Simulation summary

Compound; Space group; System; Theory; Remark; Result
magnesium zinc cadmium sulfide (Mg4ZnCdS6); C2/m; pressure: 20 GPa; HSE06; -; calculated direct gap Eg,dir 2.898 eV
Mn2FeSn intermetallic; F-43m; -; HSE03; without LO-TO splitting; highest Γ-point phonon frequency 198 cm⁻¹